First-principles data

a-InGaZnO4 with an OH site density of 6.9 sites/nm², reaction Hf(NMe2)4 → Hf(NMe2)3* + NMe2* (Hf(NMe2)4 = tetrakis(dimethylamido)hafnium), 1.16 nm² cell, gas at 10 Pa; transition-state theory on rev-vdW-DF2//r2SCAN+rVV10 (remark: this method missed its lab check on sticking probabilities; a lower, reacted state exists; crowded by its periodic images; one patch of a glass that a learned potential made; the saddle may be that of another motion; the slab has a lower form; with estimated vibrations); decadic logarithm of the rate coefficient in s⁻¹ for reaction out of the adsorbed state at 250 °C: 3.9